## Na3ZnO(PO4) in Pna21
DFT (r2SCAN) results
static dielectric constant ε0: 5.9